Within r2SCAN+rVV10, HfLa4O12Ti2 (space group R-3) (remark: doubtful: it includes the strain energy of another functional's geometry) is found to have a formation energy of -3.81 eV/atom. Within HISS, a neutral Pb-on-In antisite in a sheet of In2PbF4 (28-atom cell) (remark: doubtful) is found to have a work function of 2.71 eV. In5Sr (space group P6/mmm) was studied in PET-MAD-S 1.6 (machine-learned potential), where its formation energy equals -0.31 eV/atom. Within LDA (VWN), the (0001) CuPd3 surface (space group P6_3/mmc) (8.9 Å slab) is found to have a density of states within about 0.2 eV of the Fermi level of 1.285 states/eV per atom. Within MACE-MPA-0 (machine-learned potential), a sulfur atom occupying an oxygen lattice site (site 3 of 4) in O8Si3Ti (space group P3) (substitution level 1/24) is found to have a substitution energy of 3.49 eV. Neutral bismuth on the strontium site in Au3BiSr4 (space group I4/mmm) (32-atom supercell, referenced to the pure elements) was studied in HSE06 (remark: doubtful: it includes the strain energy of another functional's geometry), where its formation energy equals 1.06 eV. the (001) Mo13W2 surface (space group P-1) (12.8 Å slab) was studied in r2SCAN (remark: doubtful: a label or description may not fit the structure that was computed), where its surface energy equals 3.60 J/m2. Within HSE06, the (010) CuPdSr3 surface (space group P2_1/m) (8.3 Å slab) (remark: doubtful: it includes the strain energy of another functional's geometry) is found to have a surface energy of 0.60 J/m2. The (11-20) surface of Y2Cu2GeSn (space group P3m1) (4.4 Å film) was studied in HSE06 (remark: doubtful: it includes the strain energy of another functional's geometry), where its surface energy equals 1.28 J/m2. The (100) surface of Ti2Pd2In (space group P4/mbm) (7.4 Å film) was studied in PBEsol, where its surface energy equals 1.94 J/m2. A neutral tellurium interstitial in Cd5Te7Zn2 (space group R3m) (cell size N_atoms = 42) was studied in LDA, where its calculated widest gap near the Fermi level equals 0.398 eV and its calculated gap between filled and empty levels equals 0.398 eV. Within HSE06, TiNi5 (space group Cmmm) is found to have a volume of 11.1 Å³/atom. Within r2SCAN, the (100) GaIr2LaTi surface (space group I-4m2) (6.1 Å slab) is found to have a calculated band gap of 0.00 eV. Within MS-B86bl, neutral iridium on the gallium site in Ga2Hf5Ir (space group Fmmm) (cell size N_atoms = 32) is found to have a density of states within about 0.4 eV of the Fermi level of 0.972 states/eV per atom. OsHBr4Cl2 (space group P-1) was studied in r2SCAN+D3(BJ), where its volume equals 25.9 Å³/atom. A gold atom occupying a tin lattice site in kesterite-type Cu2S4SnZn (substitution level 1/4) was studied in TM (remark: doubtful: it includes the strain energy of another functional's geometry), where its substitution energy equals 2.31 eV.